Calculated properties

We ran GGA-PBEsol on the (11-20) facet of Cd2Hg2STe3 (space group R3m, No. 160) (thickness t = 9.0 Å) and found that its electron affinity is 4.3 eV.